According to HISS, H_i in a-InGaZnO4 (quench rate 3 K/ps) (N = 168 atoms, sample 3) (remark: a learned potential made the glass; the activation energy is too high, to judge by measurements) has an E_m (long-range, from the deepest site), q = +1 of 1.26 eV.